Simulation summary

* transition state of the gas-phase protolysis SiH3N(CH3)2 + CH3C(O)OH → SiH2(N(CH3)2)(OC(CH3)(O)) + H2, on the singlet potential energy surface: ωB97X-D3(BJ) breaking Si–H bond length 1.68 Å, Mayer bond order (MBO) of the Si–H bond being broken 0.51, breaking H–O bond length 1.15 Å, Mayer bond order (MBO) of the H–O bond being broken 0.55, distance between the Si and O atoms of the bond being made 1.88 Å, Mayer bond order of the forming Si-O bond 0.66
* CHCCHCHCC on aluminum-terminated D0₂₃-structured ZrAl3(110): rev-vdW-DF2 nearest surface Al distance from adsorbate C 2.00 Å, nearest surface Zr distance from adsorbate C 2.38 Å, longest intra-adsorbate C-C bond length 1.46 Å, maximum C–H bond distance in the adsorbate 1.11 Å